Compound, System, Theory, Remark, Result
dipolar dissociation (DD) channel e⁻ + CoOCl → Cl⁻ + [CoO]⁺ + e⁻ (gas phase), -, ωB97M-V//ωB97X-D3(BJ), not checked against measurements, thermodynamic threshold energy at 0 K 9.06 eV
gaseous WBr5, 10 Pa diluted in 100 Pa N2, unimolecular rate theory on ωB97M(2)//PBE0-D3(BJ), the same calculation in ωB97M-V missed its lab check on main-group rates; spin-orbit coupling is treated only roughly, "log10 of the upper limit to the total single-step unimolecular decomposition rate in s⁻¹ at 100 °C -11.8; log10 of the upper limit to the total single-step unimolecular decomposition rate in s⁻¹ at 200 °C -5.9; log10 of the upper limit to the total single-step unimolecular decomposition rate in s⁻¹ at 300 °C -2.3; log10 of the upper limit to the total single-step unimolecular decomposition rate in s⁻¹ at 400 °C 0.1; lower bound on decomposition temperature T_dec, defined by a total one-step unimolecular rate of 0.01 s⁻¹ 310 °C"
a-Si3N4 with coverages of 4.3 nm⁻² for F and 4.3 nm⁻² for NH, "etch step (*N)3SiF + F2(g) → (*N)2SiF2 + *NF (F2 breaking the Si-N back bond), at the silicon atom that originally has one 1.58 Å Si-F bond and 1.73, 1.77 and 1.80 Å Si-N bonds, losing the 1.80 Å bond, 1.16 nm² per cell", HSE06-D3(BJ)//r²SCAN+rVV10, "one patch of a glass that a learned potential made; one site of one small amorphous model; the surface is metastable, as it has a lower form", "calculated HOMO–LUMO gap of the thin slab before the step, including surface states 4.96 eV; highest occupied level of the slab relative to the vacuum level before reaction -6.93 eV; energy of the lowest unoccupied state of the initial slab, referenced to vacuum -1.96 eV"
gas-phase reaction of PtCl2(CO)2 with H2 giving the oxidative-addition product PtH2Cl2(CO)2, -, ωB97M-V//ωB97X-D3(BJ), this method missed its lab check on activation energies, activation enthalpy at 298 K relative to the separated reactants on the singlet surface 119.2 kJ mol⁻¹
a-HfO2-coated a-InGaZn4O7, Ga atom (bonded to 3 O at 1.84 to 1.94 Å and 1 N at 1.86 Å; bonded to the added N; 0.2 Å into the amorphous HfO2 from the interface) at an O vacancy with 2 N in place of 2 O beside it (charge +2; 0.8 Å into the amorphous InGaZn4O7 from the interface) in a stack, PBEsol ΔSCF on HSE06 geometries, atoms' shifts narrowly missed their lab check; one small model of the interface; includes a wider rearrangement of the stack; atoms move off their sites, "EB(Ga 2p, with defect) − EB(Ga 2p, same atom without defect) 0.08 eV; initial-state part of the defect-induced Ga 2p BE shift (same atom, with vs. without the defect) 0.37 eV; Ga 2p ΔBE, final-state part (with defect minus without, same atom) -0.29 eV"
the coincidence interface of tetragonal MoSi2(110) with Ta-terminated WC-type TaN(0001), "matched at 4:9 surface cells, rotated by 0.1°, TaN strained by 2.8% and 2.5%", RPBE, the same calculation in r2SCAN missed its lab check; an idealized interface, Wad 4.01 J m-2
amorphous hydrogenated silicon carbonitride (a-SiCN:H) containing 39 at.% hydrogen (Si36N22C28H54 model), "reaction Si-H + HBr → Si-Br + H2 of one molecule with one Si-H bond, one representative bond, length 1.49 Å, reacting Si center with 2 H and 2 C neighbors, departing H with 1 Si", transition-state theory on r²SCAN+rVV10, not checked against measurements; the glass is a bond-switching model; no tunnelling or back reaction, "pre-exponential factor including the ZPE term at 25 °C (log10 of the value in s⁻¹) 12.6; log₁₀ k (k in s⁻¹, from the reactant complex, 400 °C) 2.3; log10 of the number of reactions per bond per second at 400 °C when equilibrated with the gas at 1 bar -1.9; pre-exponential factor including the ZPE term at 400 °C (log10 of the value in s⁻¹) 12.5; log₁₀ k (k in s⁻¹, from the reactant complex, 900 °C) 6.7; log10 of the number of reactions per bond per second at 900 °C when equilibrated with the gas at 1 bar 1.6"
"hydroxylated ZrO2(-111) in the monoclinic phase, with 4.5 bridging OH/nm²", "reaction [C5H13O2Si]* + HfCl4 → Cl* + [C5H13O2Si]HfCl3* at a full inhibitor layer of trimethoxy(propyl)silane (bound by Si(nPr)(OMe)3 + H* → SiC5H13O2* + CH4O; 2.3 per nm²), 1.33 nm² periodic slab, gas held at 10 Pa", transition-state theory on ωB97M-V//r²SCAN+rVV10, "not checked against measurements; from a constrained structure, not a true saddle; the constraint may raise the top; with estimated vibrations", log10 of the forward rate constant from the adsorbed state (s⁻¹) at 250 °C 2.3
"bare Si(100), with buckled dimers (p(2×2))", "reaction AlMe2(OiPr) → AlMe(OiPr)* + Me* (dissociative adsorption), 1.18 nm² cell", r²SCAN+rVV10, this method missed its lab check on barriers; no saddle was found; the barrier from the intact adsorbed state is unknown, activation energy relative to the initial point of the path 0.00 eV
wurtzite AlN with Mg on 25% of the cation sites and Ta on 12.5% of the cation sites, "(0001) film at -1% biaxial strain, one quasi-random Al30Mg12Ta6N48 cell", r²SCAN+rVV10, not checked against measurements, "clamped static relative permittivity perpendicular to the c axis 8.74; c-axis static dielectric constant, strain-clamped 10.83"
"Si-doped GaN (P63mc, 2.78% of Ga sites substituted, 1.2×10²¹ cm⁻³)", "periodic charge-neutral doping, pristine r2SCAN lattice constants, SOC not included", DFT (r2SCAN), not checked against measurements, Fermi level relative to the conduction band minimum of the undoped host at the same electron concentration with a jellium background 1.343 eV
O-site vacancy in a low-density amorphous InGaZnO4 model (5.53 g/cm³), "sample #6, 168 atoms", HSE06 + transition-state theory with r²SCAN prefactors, a learned potential made the glass; not checked against measurements, "log10(D [cm²/s]) (q = +2, T = 100 °C) -19.4; log10(D [cm²/s]) (q = +2, T = 200 °C) -15.7; log10(D [cm²/s]) (q = +2, T = 300 °C) -13.2; log10(D [cm²/s]) (q = +2, T = 400 °C) -11.5"